DFT results

Q: What does HSE06 on r2SCAN+rVV10 geometries give for wurtzite Zn0.67Mg0.33O in which Li replaces 4.17% of the cations and 2.08% of the O sites are left vacant for charge compensation (zero external stress, random alloy modelled by one Zn30Mg16Li2O47 SQS) (remark: this method missed its lab check)?
A: The calculated bandgap energy (counting any defect levels) is 3.23 eV.

Q: What does HSE06 on r2SCAN+rVV10 geometries give for polar o-Hf0.5Zr0.5O2 with 12.5% of the cations replaced by Gd and 3.12% of the O sites left vacant as compensation ((001) thin film, -2% epitaxial strain, one Hf14Zr14Gd4O62 SQS supercell, lowest unconstrained path found for ferroelectric switching of 32 f.u.) (remark: 4f levels left out)?
A: The calculated bandgap energy (at the transition state) is 5.11 eV.